Calculated properties

Calculations on Ba₃Fe₂O₈Zr (P-3m1, trigonal) with r2SCAN+U yield a net magnetic moment μ of 0.00 μ_B/atom.

With r2SCAN+rVV10, we obtain for Cl₈Li₂NaPu (P-1, triclinic) an effective valence band density of states (300 K) of 5.3e+20 cm⁻³, a spacing between the uppermost valence band and the next one of like spin of 0.14 eV and an energy spacing ΔE between the α- and β-spin valence-band tops of 0.03 eV.

Calculations on Ca3Au2Zn2As4 (P-3m1) with DFT-r2SCAN yield an opaque-surface solar absorptance α_sol of 62 %, a luminous transmittance T_lum for a 10 nm thin film of 30 %, a hyperbolic window width of 0.00 eV and a mean interband ε″ (800–2500 nm) of 6.0.

With DFT-r2SCAN, we obtain for Ag₄PtSc₅ (P4/mmm, tetragonal) a number of electrons in occupied 3d states per Sc atom of 1.8, an occupied Sc 3d band centre relative to EF of -2.02 eV, a number of electrons in occupied 5d states per Pt atom of 9.0, an occupied Pt 5d band centre relative to EF of -3.81 eV, a number of electrons in occupied 4d states per Ag atom of 9.7 and an occupied Ag 4d band centre relative to EF of -5.36 eV.

With DFT-r2SCAN, we obtain for Cr₂RuV₃ (P4/mmm, tetragonal) (remark: metallic, and in good metals electrons carry most of the heat) a K/μ of 1.80, a longitudinal sound velocity of 6.23 km s⁻¹, a transverse acoustic velocity of 3.52 km s⁻¹, a Debye-averaged speed of sound of 3.92 km s⁻¹, a θ_Debye of 498 K and an amorphous limit of the lattice thermal conductivity of 1.3 W m⁻¹ K⁻¹.

Calculations on InTe2Se (P21/m) with r2SCAN+rVV10 yield a bulk elastic modulus of 36 GPa.

Calculations on CaGaNiSr (R3m, rhombohedral) with r2SCAN+rVV10 yield a Sr 4d projected DOS at the Fermi level (states/eV per Sr atom) of 0.67, a Ca 3d projected DOS at the Fermi level (states/eV per Ca atom) of 0.49, a Ni 3d projected DOS at the Fermi level (states/eV per Ni atom) of 0.56, a Ga 4s projected DOS at the Fermi level (states/eV per Ga atom) of 0.050 and a Ga 4p projected DOS at the Fermi level (states/eV per Ga atom) of 1.09.

With DFT-r2SCAN, we obtain for AlBLa₂Pt₆ (I4mm, tetragonal) a bulk elastic modulus of 150 GPa.

Calculations on AsGe₂Te₃Y₆ (C2/m, monoclinic) with r2SCAN+rVV10 yield a Te 5p projected DOS at the Fermi level (states/eV per Te atom) of 0.046.

With r2SCAN with spin–orbit coupling, we obtain for AuCsO (I4/mmm, tetragonal) a SOC-corrected r2SCAN band gap of 1.52 eV.

With DFT-r2SCAN, we obtain for YSiBO5 (P31) a formation energy per atom of -3.23 eV/atom.

With DFT-r2SCAN, we obtain for BiIrS (Pca2₁, orthorhombic) a K/μ of 1.68, a longitudinal sound velocity of 4.53 km s⁻¹, a transverse acoustic velocity of 2.61 km s⁻¹, a Debye-averaged speed of sound of 2.90 km s⁻¹, a θ_Debye of 319 K and an amorphous limit of the lattice thermal conductivity of 0.74 W m⁻¹ K⁻¹.